DFT results

orthorhombic intermetallic Ti12CoGa3 (space group Pmm2, orthorhombic) | DFT-r2SCAN | mean Ti Bader volume 13.7 Å³ | mean Co Bader volume 21.6 Å³ | mean Ga Bader volume 23.0 Å³
orthorhombic intermetallic CaYGa (space group Pnma, orthorhombic) | DFT-r2SCAN | N(EF) 0.081 per eV per atom
orthorhombic yttrium nickel germanide YNi2Ge (space group Pnma, orthorhombic) | DFT-r2SCAN | principal EFG component Vzz at the Ge site 4.33 ×10²¹ V/m² | η of the EFG at Ge 0.81 | magnitude of the Ge quadrupole coupling constant 20.5 MHz | highest pure quadrupole resonance frequency of germanium 3.23 MHz
rhombohedral intermetallic AgZn6Ga12 (space group R-3, rhombohedral) | DFT-r2SCAN | principal EFG component Vzz at the Ag site 8.55 ×10²¹ V/m² | η of the EFG at Ag 0.00 | principal EFG component Vzz at the Zn site 2.92 ×10²¹ V/m² | η of the EFG at Zn 0.67 | magnitude of the Zn quadrupole coupling constant 8.62 MHz | highest pure quadrupole resonance frequency of zinc 2.41 MHz
trigonal intermetallic LaRhPdSn (space group P-3m1, trigonal) | DFT-r2SCAN | compression modulus 83 GPa
tetragonal intermetallic ZrTaPd14 (space group P4/mmm, tetragonal) | DFT-r2SCAN | CIELAB lightness L* 83 | CIE 1976 a* coordinate 0.00 | b* value 3 | C*ab 3
trigonal zirconium nitride Zr3N2 (space group P-3m1, trigonal) | DFT-r2SCAN | Drude plasma energy ħΩ_p 3.48 eV | square root of the mean-square Fermi velocity 3.65 ×10⁵ m/s | electrical resistivity times electron MFP 15.6 ×10⁻¹⁶ Ω m² | lowest plasma frequency ωp 3.40 eV | maximum plasma energy ħω_p 3.63 eV | product of bulk resistivity and mean free path (ρ0λ) along the optimal axis 14.1 ×10⁻¹⁶ Ω m²
SrLaCuAlO5 (space group Pbcm) | DFT-r2SCAN | heat of formation -2.84 eV per atom